HSE06+D3 predicts that ZrTi2S3H3Br3 (space group Cm) has a theoretical energy gap of 2.04 eV.

PBEsol+D3 gives Zn2CdTeO6 (space group R3) a theoretical minimum direct band gap of 1.131 eV.

r²SCAN predicts that InBiS4 (space group P2/c) has a V/N of 24.8 Å3/atom.

HSE predicts that alpha′-Ga2S3 (space group Cc) (-1.5% axial strain along [010] at fixed cross-section) has an average distance from each atom to its closest neighbor of 2.246 Å, a shortest Ga–X distance (X in the first shell) of 2.200 Å and a largest Ga–ligand distance in the first coordination shell of 2.332 Å.